Calculated properties

With r2SCAN, we obtain for tetragonal Mn6RuIr (space group #83) an average interband ε₂ between 800 and 2500 nm of 40.
With r2SCAN, we obtain for orthorhombic Hf2TiNi4Ge4 (space group #71) an average interband ε₂ between 800 and 2500 nm of 34.